Calculated properties

r²SCAN gives a W atom occupying a Ga lattice site (WGa) in luzonite-type Ga₃AlAs₄ (an ordered alloy) a Bader charge of the W atom (defect charge +1) of 1.01 e and a Bader charge of the W atom (defect charge -1) of 0.74 e.

RPBE//r²SCAN+rVV10 gives the removal of one surface atom as GeO(g) on Cl-terminated Ge(111) (one Cl per top Ge) with 7.2 O per nm² adsorbed (1.25 nm² cell) (remark: not checked against measurements; a rebuilt layer, which a real surface needn't reach; an upper bound) a removal energy (at the easiest site found, with any ligands taken from the surface) of 2.50 eV.

rev-vdW-DF2 on r²SCAN+rVV10 geometries gives the reaction Ti-O + NH3 → Ti-NH2 + H-O of one molecule with one Ti-O bond in amorphous TiSi2O6 (at one 1.79 Å bond picked as typical, with the attacked Ti bonded to 5 O, and the leaving O to 2 Ti at an angle of 120° to the bond) (remark: barely checked against measurements; a learned potential made the glass; probably about 0.2 eV too low, to judge by coupled cluster on molecules; the search is unsure in glasses with a metal; the attacked bond doesn't fully break; a higher saddle may lie on the way) a transition-state energy (relative to the free gas and the empty glass) of 1.22 eV.

HSE06 ΔSCF gives an O atom (bonded to 2 Si at 1.60 Å with an angle of 122°; 4.0 Å from the defect's centre; 2.6 Å into the amorphous SiO2 from the interface) at a Si dangling bond (backed by three Si, a centre of the Pb family) with N in place of the Si (charge 0; 1.2 Å into the Si0.75Ge0.25 from the interface) in a stack of SiO2 on Si0.75Ge0.25(110) strained to Si (remark: atoms' shifts narrowly missed their lab check; one small model of the interface) a core-level O 1s binding-energy shift (relative to the mean line inside the amorphous SiO2 without the defect) of -0.52 eV.

LAK on r²SCAN geometries predicts that a Zn atom (bonded to 4 O; 3.05 Å from the defect) at an O vacancy (charge 0; the missing O was bonded to 2 In and 2 Zn; nearest metals In at 1.7 Å, Zn at 1.7 Å, In at 2.4 Å, Zn at 2.7 Å and Zn at 3.1 Å) in amorphous oxide with a metal composition of In:Ga:Zn = 5:1:6 (remark: such values missed their lab check; a learned potential made the glass) has a quadrupole coupling C_Q of ⁶⁷Zn of 12.8 MHz.

r²SCAN molecular dynamics gives one impact of a neutral 35 eV Ar atom on one-layer-thick 2D WSe₂ (incident along the normal, on a line that passes 0.51 Å from Se at the top and 1.48 Å from W 1.7 Å below the top, slab at 0 K, depths below the host's highest atom, negative above it) (remark: one trajectory, not a mean) a kinetic energy of the projectile (at 1 fs) of 35.01 eV, a kinetic energy of the projectile (at 6 fs) of 34.92 eV, a kinetic energy of the projectile (at 11 fs) of 34.05 eV, a kinetic energy of the projectile (at 16.2 fs) of 29.03 eV, a kinetic energy of the projectile (at 23.9 fs) of 6.49 eV and a kinetic energy of the projectile (at 34.7 fs) of 8.36 eV.

PW6B95-D3(BJ)//ωB97X-D3(BJ) gives the ligand redistribution NbHCl₄(g) + SiH₄(g) → NbH₂Cl₃(g) + SiH₃Cl(g) (remark: not checked against measurements) an activation enthalpy at 298 K (from separated reactants, singlet path) of 75.9 kJ/mol.

RPBE predicts that an unsaturated bond on a Ge atom bonded to three other Ge atoms, close to the interface of GeO₂ on Ge(001) (1.5 Å into the Ge from interface 2, total charge 0, reaction: Ge• + H2O → Ge-OH + H) (remark: one path at one site in one model; more than one step, with one saddle converged; no saddle lies above both ends; not checked against measurements) has a forward barrier of 1.87 eV.

r²SCAN gives an Au atom occupying a Ta lattice site (AuTa) in LiNbO3-type lithium tantalate a distance from the Au atom to its nearest neighbour, O (charge 0) of 2.00 Å, a displacement of the Au atom from the lattice site (charge 0) of 0.12 Å, a distance from the Au atom to its nearest neighbour, O (charge -1) of 2.01 Å, a displacement of the Au atom from the lattice site (charge -1) of 0.09 Å, a distance from the Au atom to its nearest neighbour, O (charge -3) of 2.10 Å and a displacement of the Au atom from the lattice site (charge -3) of 0.03 Å.

transition-state theory with Eckart tunneling on PBE0-D3(BJ)//ωB97X-D3(BJ) predicts that the gas-phase ligand exchange SiH(N(CH₃)₂)3 + GeH₄ → SiH₂(N(CH₃)₂)2 + GeH₃N(CH₃)₂ (remark: not checked against measurements) has a log10 of the rate constant in cm³ molecule⁻¹ s⁻¹ (100 °C, high-pressure limit) of -32.4, a log10 of the rate constant in cm³ molecule⁻¹ s⁻¹ (200 °C, high-pressure limit) of -28.6, a log10 of the rate constant in cm³ molecule⁻¹ s⁻¹ (300 °C, high-pressure limit) of -26.1 and a log10 of the rate constant in cm³ molecule⁻¹ s⁻¹ (400 °C, high-pressure limit) of -24.3.

PBEsol predicts that Al diffusion along the coincidence interface of Mo(110) with Ta-terminated WC-type TaN(0001) (matched at 15:14 surface cells, rotated by 0.4°, TaN strained by 1.4% and -0.7%) (remark: the same calculation in r2SCAN missed its lab check; an idealized interface) has an energy of the substitutional Al above the most stable state of Al there of 0.00 eV and an energy of the pair of substitutional Al and a vacancy on Mo sites above the most stable state of Al there of 2.73 eV.

PBEsol predicts that the band of the twist of SiH2 bonded to two O (one mode per cell) at the reacting site after the step O-SiH2(NHtBu)* + H2O → O-SiH2(OH)* + tBuNH2 (earlier: SiH2(NHtBu)2 binds at O-H and loses NHtBu as tBuNH2) on InGaZnO₄ (amorphous, surface OH: 6.9 nm⁻²) (1.2 nm² cell) (remark: such values missed their lab check in r2SCAN+rVV10; one small patch, and a learned potential made the glass; the product may have lower forms) has a harmonic wavenumber of 736 cm-1.

DD-PBE0 on HSE06 geometries predicts that a Ga atom occupying an Al lattice site paired with a C atom occupying an O lattice site (GaAl–CO) in alpha-aluminum oxide (charge 0, spin 1, about C1 symmetry, nucleus: Al with 5 O at 1.82 to 2.05 Å and 1 C at 2.13 Å, 2.13 Å from the atom with the most spin) (remark: the isotropic part lacks core polarization) has an isotropic ²⁷Al hyperfine coupling a of 32.1 MHz and an axial ²⁷Al hyperfine coupling b (A∥ = a + 2b) of 6.46 MHz.

PBE0-D3(BJ) on a saddle from the learned potential OrbMol-v2 predicts that the gas-phase protolysis Rh(hfac)(CO)2 + (CH3)2NNH2 → Rh(CH3N(CH3)NH)(CO)2 + Hhfac (Hhfac: hexafluoroacetylacetone (enol), hfac: hexafluoroacetylacetonate) (remark: not checked against measurements; DFT didn't confirm this saddle) has a transition-state electronic energy relative to the separated reactants (singlet path, step 2 of 2) of 9.9 kJ/mol.

r²SCAN gives interstitial C next to interstitial C in C (Fd-3m) (charge 0, C1 symmetry, further mode above the host's phonon bands: the highest of 8 calculated, largest on a C with 4 C as neighbours) (remark: the defect has a further local mode, which wasn't calculated) a harmonic wavenumber of 1505 cm-1.

optB88-vdW on rev-vdW-DF2 geometries predicts that an ordered monolayer of the amine C8H19N (R-NH2 → RNH2*, R = octyl) on bare Nb(110) (3.72 molecules per nm², 2 per cell) (remark: this kind of calculation missed its lab check; such changes were mostly too negative; noisy by about 0.05 eV) has a change in work function on coating of -2.34 eV.